DFT results

With r²SCAN+rVV10, we obtain for the reaction [C2H3O2]* + AlMe3 → Me* + [C2H3O2]AlMe2* (AlMe3 = trimethylaluminium) at a full inhibitor layer of acetic acid (bound by AcOH → C2H3O2* + ½ H2; 6.7 per nm²), less one molecule per cell, on clean Cu(111) surface (1.48 nm² cell) a reacting Al-O distance at the transition state of 2.59 Å, a reacting Al-C distance at the transition state of 2.50 Å and a reacting C-Cu distance at the transition state of 2.03 Å.